With LDA+SOC, we obtain for chalcopyrite MgSiP2 (I-42d) (on the lattice of CdSiP2) a calculated smallest direct gap of 1.385 eV. Experimentally, unstrained MgSiP2 (chalcopyrite, I-42d) has a band gap of 2.03 eV.